Formula	Space group	Case	Functional	Remark	Formation energy [eV]
Ti3TaCo8	#160	point defect V(Co)× (site 2 of 4), 36-atom cell, from the pure elements	PET-OMat-S (machine-learned potential)	-	1.69
FrIBrCl	#160	point defect Cl(i)×, 32-atom cell, from the pure elements	HSE06 hybrid DFT	-	0.91
YTiIr2Al	#119	point defect V(Y)×, 25-atom cell, from the pure elements	SevenNet-0 (machine-learned potential)	-	4.26
MgAu5Ag2	C2/m	neutral Mg vacancy, 32-atom cell, from the pure elements	PET-OMat-S (machine-learned potential)	-	1.94
CrAl2	#63	point defect V(Cr)×, 48-atom cell, Cr-rich	DFT (PBEsol)	-	0.99
Ca2Ir2GaSi	#99	point defect H(i)×, 24-atom cell, from the pure elements	HSE06 hybrid DFT	doubtful: it includes the strain energy of another functional's geometry	-0.37
Sn7Ge4Si	#156	point defect V(Sn)× (site 7 of 7), 36-atom cell, from the pure elements	optB88-vdW	-	2.01
Ag2Cu3Al2	R3m	neutral Ag vacancy (next to 9 Ag and 3 Cu), 28-atom cell, from the pure elements	DFT (PBEsol)	-	0.92